Computed values

## a-HfO2 (6.7 OH/nm²), C atom (bonded to 3 H and C; the higher in binding energy of 2 such) of intact adsorbed iPrOH, surface coverage 0.84 nm⁻²
r2SCAN on r2SCAN+rVV10 geometries results
remark: one small patch, and a learned potential made the glass
Bader atomic charge q(C) in the electronic ground state: 0.00 e
final-state Bader charge of C, including the core-hole charge: -1.12 e
Bader electrons gained by the adsorbate upon core-hole creation (overestimates the charge transfer): 0.10

## amorphous InGaZnO4 (cooled at 3 K/ps), Zn atom (bonded to 5 O; 3.17 Å from the defect) at interstitial H (charge +1; as a hydroxyl; nearest metals Ga at 2.3 Å, Ga at 2.4 Å, In at 2.6 Å, Ga at 3.0 Å and Ga at 3.0 Å)
r2SCAN meta-GGA results
remark: not checked against measurements; a learned potential made the glass; without the cell's charged background, about 0.2 eV higher per unit of positive charge; with the core hole its sign may differ
initial-state Zn 1s core-level shift (CLS) from the mean Zn binding energy in the defect-free film: 0.45 eV
change in the atom's initial-state Zn 1s binding energy on introducing the defect: 0.06 eV

## Cl in place of Sc at the Al3Sc(111) / TaN(0001) (WC-type, Ta-terminated) coincidence interface, interfacial solute density of one atom per 0.87 nm², 1:4 surface cells in coincidence at 0°, TaN side strained by -1.6% and -1.6%
r2SCAN meta-GGA results
remark: not checked against measurements; an idealized interface, with no sites tried inside the TaN; the host has moments that may be an artifact; the conductor would break within itself first
surface segregation energy from a substitutional site in bulk Al3Sc to the TaN fracture surface (negative if favorable): -4.28 eV

## gas-phase dissociative ionization e⁻ + Cu(allyl)2 → Cu(allyl) + allyl⁺ + 2 e⁻
PBE0-D3(BJ)//ωB97X-D3(BJ) results
remark: not checked against measurements
thermochemical onset at 0 K: 9.68 eV

## anatase TiO2 (I41/amd), vacancy–tungsten defect pair (v_Ti–W_Ti), most stable configuration on the diffusion path
HSE06 hybrid DFT results
remark: not checked against measurements
Ω_rel for q = -2 with EF at the valence-band maximum: 4.1 Å3
relaxation volume in charge state -2 with the Fermi level at the conduction band minimum: 4.6 Å3

## Si dangling-bond defect of the N_2O≡Si type near the interface of Si4O5N2 on Si(001), 1.9 Å into the amorphous Si4O5N2 from interface 1, total charge +1, reaction: Si-H + H on an anion → bare Si + H2
HISS + transition-state theory with a kT/h prefactor results
remark: one path at one site in one model; the bonds that change differ from those named; not checked against measurements
log10 kr (s⁻¹, ZPE-corrected, T = 125 °C): -2.8
log10 kr (s⁻¹, ZPE-corrected, T = 400 °C): 3.9

## Cl on O's site in amorphous In-Ga-Zn oxide (In:Ga:Zn = 5:1:6), charge +1, as a chloride ion, with Cl bonded to Zn at 2.41 Å, Zn at 2.53 Å, In at 2.63 Å
r2SCAN meta-GGA results
remark: a learned potential made the glass
highest harmonic LVM wavenumber of the defect in a rigid host: 272 1/cm
AIM charge q(Cl) of that atom: -0.68 e

## Ge–Si oxidation by HO2⁻(aq) in SiGe modeled as the GeHF2-SiH3 cluster, 3 extra explicit H2O, [etchant] = 1 M, multistep oxidation pathway
PBE0-D3(BJ)/SMD//B3LYP-D4 results
remark: this method missed its lab check; no saddle was found, so a constrained structure stands in for it
ΔG_TS1 relative to the sum of the isolated reactants (Ge–O bond making, T = 25 °C): 23.5 kJ mol⁻¹

## conversion of CH3C(O)OOH and Ge(OH)3(GeH3) to CH3COOH and Ge(OH)3(OGeH3) in an aqueous medium, undissociated species, c = 1 mol/L, pure H2O as implicit solvent only
ωB97M-V/C-PCM//B3LYP-D4 results
remark: checked against only a few measurements
ΔG_rxn at 25 °C: -369.0 kJ mol⁻¹

## Au monomer on monolayer MoS2
r2SCAN+rVV10 results
remark: this method missed its lab check on metal adatoms
adatom binding energy relative to the free atom (negative = bound): -1.042 eV

## cyclo-CH2CH2CH2CH2CH2CH adsorbed on Mo(111)
r2SCAN+rVV10//rev-vdW-DF2 results
remark: the same calculation in rev-vdW-DF2 missed its lab check
formation energy w.r.t. CH4(g) + H2(g): 3.80 eV

## clean Ru(0001), reaction [C3H8N]* + HfCl4 → Cl* + [C3H8N]HfCl3* at a full inhibitor layer of trimethylamine (bound by NMe3 → C3H8N* + ½ H2; 3.2 per nm²), 1.57 nm² supercell, gas pressure 10 Pa
transition-state theory on optB88-vdW//r2SCAN+rVV10 results
remark: not checked against measurements; from a constrained structure, not a true saddle; the top may be a constrained point on the way into the layer; with estimated vibrations
log10 of the rate constant from the adsorbed state in s⁻¹ at 250 °C: 8.9